monolayer MoTe2 with an adsorbed Co_5 cluster, lowest form found, unreacted with the surface by PBEsol (remark: the same calculation in r2SCAN+rVV10 missed its lab check; an atom lies within the surface; rests on an intact structure that is metastable against reacting with the surface) => E/atom above the bulk metal 1.95 eV, per-atom atomisation energy of the adsorbed cluster into gas-phase atoms, leaving the clean slab 3.87 eV